Simulation summary

[DFT-PBEsol] Al substituting for Ru at the Σ5 (210)[001] symmetric tilt grain boundary in RuAl with the CsCl structure, 1.19 nm² per antisite atom (remark: not checked against measurements): energy change on moving the solute from a substitutional site in bulk RuAl to the most stable segregation site = -1.67 eV